Formula & Symmetry & Case & Theory & Remark & Result \\
\hline
K2CaC2O6 & R-3m & -2% biaxial strain in the (10-10) plane & MACE-MPA-0 (machine-learned potential) & - & energy relative to the unstrained cell 3.154 meV/atom; mean in-plane stress, positive in tension -1.778 GPa \\
Pt2Si & P-62m & -1.2% biaxial strain in the (0001) plane & MACE-MPA-0 (machine-learned potential) & - & energy relative to the unstrained cell 3.511 meV/atom; mean in-plane stress, positive in tension -3.185 GPa \\
In4GaAl2P7 & R3m, rhombohedral & -2% [0001] uniaxial strain & GFN1-xTB (tight binding) & - & energy relative to the unstrained cell 2.960 meV/atom; uniaxial stress, positive in tension -1.962 GPa \\
Li6AsO5Cl & F-43m, cubic & +0.75% (001) biaxial strain & DFT-PBEsol & - & energy relative to the unstrained cell 0.233 meV/atom; mean in-plane stress, positive in tension 0.726 GPa \\
Sn3Si5 & Cmm2, orthorhombic & +2% [100] uniaxial strain & DFT-PBEsol & - & energy relative to the unstrained cell 2.981 meV/atom; uniaxial stress, positive in tension 1.983 GPa \\
Zr2Ti2NbN5 & Immm, orthorhombic & +1.5% (100) biaxial strain & MACE-MPA-0 (machine-learned potential) & - & energy relative to the unstrained cell 6.346 meV/atom; mean in-plane stress, positive in tension 6.063 GPa \\
NbWTe4 & - & nanosheet, +2% equibiaxial in-plane strain & PET-OMat-S (machine-learned potential) & - & energy relative to the unstrained cell 6.585 meV/atom; mean in-plane stress, positive in tension 1.362 N/m \\
MnFe5Se6 & P-3m1 & -1.2% biaxial strain in the (0001) plane & DFT (LDA) & doubtful & energy relative to the unstrained cell 2.977 meV/atom \\
ReRu & P3m1, trigonal & +3% (0001) biaxial strain & PET-OMat-S (machine-learned potential) & - & energy relative to the unstrained cell 46.60 meV/atom; mean in-plane stress, positive in tension 16.19 GPa \\
K2Zn6O7 & P4_2/mnm, tetragonal & +0.75% (100) biaxial strain & DFT-PBEsol & - & energy relative to the unstrained cell -0.438 meV/atom; mean in-plane stress, positive in tension 0.814 GPa \\
spinel MnRh2O4 & - & [001], [110] shear strain component = +2.25% & MACE-MPA-0 (machine-learned potential) & - & energy relative to the unstrained cell 0.938 meV/atom; shear stress 1.122 GPa \\
α-gallium oxide & R-3c, rhombohedral & -1.5% (11-20) biaxial strain & GFN1-xTB (tight binding) & - & energy relative to the unstrained cell 3.234 meV/atom; mean in-plane stress, positive in tension -3.461 GPa \\
Cu2InGaO4 & P-3m1, trigonal & +2.4% (10-10) biaxial strain & PET-OMat-S (machine-learned potential) & - & energy relative to the unstrained cell 11.73 meV/atom; mean in-plane stress, positive in tension 5.984 GPa \\
Sb2SSeTe & - & sheet, +4.5% biaxial strain in its plane & DFT (LDA) & - & energy relative to the unstrained cell 29.70 meV/atom; mean in-plane stress, positive in tension 3.569 N/m \\
HfGeTe4 & Cmc21 & +1.5% biaxial strain in the (010) plane & PET-OMAD-S+D3(BJ) (machine-learned potential) & - & energy relative to the unstrained cell 3.057 meV/atom; mean in-plane stress, positive in tension 1.233 GPa \\
A15 Nb3Pt & Pm-3n, cubic & +1.5% (111) biaxial strain & PET-OMAD-S (machine-learned potential) & - & energy relative to the unstrained cell 5.851 meV/atom; mean in-plane stress, positive in tension 3.659 GPa \\
Cd4ZnSe4Te & R3m, rhombohedral & +1% [0001] uniaxial strain & DFT-PBE & - & energy relative to the unstrained cell 0.477 meV/atom; uniaxial stress, positive in tension 0.585 GPa \\
WMo3O12 & Pm & +2% uniaxial strain along [100], other dimensions held & rVV10 & - & energy relative to the unstrained cell 2.531 meV/atom; uniaxial stress, positive in tension 2.925 GPa \\
CdZnO2 & P3m1, trigonal & +1.2% (0001) biaxial strain & DFT-PBEsol & - & energy relative to the unstrained cell 1.412 meV/atom; mean in-plane stress, positive in tension 1.676 GPa \\
Mg2Pb3S4Se & Imm2, orthorhombic & [001], [100] shear strain component = +2.25% & BLYP+D3(BJ) & - & energy relative to the unstrained cell 1.704 meV/atom; shear stress 0.971 GPa \\
Hf2N (dihafnium nitride) & P4_2/mnm, tetragonal & +2.4% (110) biaxial strain & PET-OMat-S (machine-learned potential) & - & energy relative to the unstrained cell 16.91 meV/atom; mean in-plane stress, positive in tension 7.612 GPa \\
Pd3Ni5 & P2/m, monoclinic & [100], [010] shear strain component = +0.75% & MACE-MPA-0 (machine-learned potential) & - & energy relative to the unstrained cell 0.208 meV/atom; shear stress 0.701 GPa \\
rutile titanium dioxide & - & +3.6% (001) biaxial strain & Buckingham (force field) & - & energy relative to the unstrained cell 34.20 meV/atom; mean in-plane stress, positive in tension 14.19 GPa \\
BiAlO3 & R3m, rhombohedral & +2.4% (0001) biaxial strain & MACE-MPA-0 (machine-learned potential) & - & energy relative to the unstrained cell 13.79 meV/atom; mean in-plane stress, positive in tension 7.483 GPa \\